DFT results

Compound & System & Method & Remark & Result \\
\hline
bare TiN(100) & diethylzinc adsorbed on a full inhibitor layer of butanethiol (bound by BuSH → C4H9S* + ½ H2; 5.6 per nm²), 1.78 nm² cell & r2SCAN+rVV10 & its electronic state is in doubt; the reference layer relaxed to a lower form & d(Zn_mol···H_inh), shortest 2.52 Å; Zn height of the precursor above the pristine layer's top heavy atom 2.5 Å; net Bader charge of the adsorbed molecule 0.00 e \\
HfO2(-111) (monoclinic, hydroxylated, terminal OH 2.3/nm², bridging OH 2.3/nm²) & bis(ethylcyclopentadienyl)ruthenium adsorbed on a full inhibitor layer of aniline (bound by aniline + OH* → C6H6N* + H2O; 4.6 per nm²), supercell area 1.31 nm², p_gas = 10 Pa & transition-state theory on optB88-vdW//r2SCAN+rVV10 & not checked against measurements; with estimated vibrations & log10 θ_eq of the intact molecule at 250 °C, neglecting reactions -7.6 \\
clean Cu(111) & reaction HfCp2Me2 → Hf(C5H5)2Me* + Me* (HfCp2Me2 = bis(cyclopentadienyl)dimethylhafnium) at a full inhibitor layer of acetic acid (bound by AcOH → C2H3O2* + ½ H2; 6.7 per nm²), less one molecule per cell,, supercell area 1.48 nm², p_gas = 10 Pa & transition-state theory on optB88-vdW//r2SCAN+rVV10 & not checked against measurements; an unconfirmed saddle; the inhibitors move aside, over an unknown barrier; with estimated vibrations & log10 of the forward rate constant from the adsorbed state (s⁻¹) at 250 °C -3.2 \\
clean Ru(0001) & reaction [C4H9S]* + HfCp2Me2 → Me* + [C4H9S]Hf(C5H5)2Me (HfCp2Me2 = bis(cyclopentadienyl)dimethylhafnium) at a full inhibitor layer of butanethiol (bound by BuSH → C4H9S* + ½ H2; 5.7 per nm²), less one molecule per cell,, in-plane cell area 1.57 nm² & r2SCAN+rVV10 & not checked against measurements; a higher saddle may lie on the way; from a constrained structure, not a true saddle & transition-state energy relative to the separated reactants 2.31 eV; E_TS − E_IS, with the adsorbed state as initial state (IS) 2.97 eV \\
amorphous SiO2 with 4.1 OH/nm² & reaction AlH3(NMe3) → AlH3* + NMe3 (AlH3(NMe3) = trihydrido(trimethylamine)aluminium) at a full inhibitor layer of (dimethylamino)trimethylsilane (bound by SiMe3(NMe2) + H* → SiC3H9* + C2H7N; 2.8 per nm²), less one molecule per cell,, in-plane cell area 1.45 nm² & HSE06-D3(BJ)//r2SCAN+rVV10 & not checked against measurements; from a constrained structure, not a true saddle; one patch of a glass that a learned potential made; the products lie above the transition state; the slab has a lower form & transition-state energy relative to the separated reactants -0.17 eV; transition-state destabilization by the inhibitor (positive if raised), inhibited minus uninhibited surface at their respective best sites 0.22 eV \\
clean W(110) & reaction [C2H5O]* + MoO2Cl2 → Cl* + [C2H5O]MoO2Cl* at a full inhibitor layer of ethanol (bound by EtOH → C2H5O* + ½ H2; 6.7 per nm²), less one molecule per cell,, in-plane cell area 1.48 nm² & rev-vdW-DF2//r2SCAN+rVV10 & not checked against measurements; other bonds change too; the reference layer relaxed to a lower form & reaction energy from the separated reactants to the adsorbed products -3.83 eV; net reaction energy with reactants and products at infinite separation -0.39 eV \\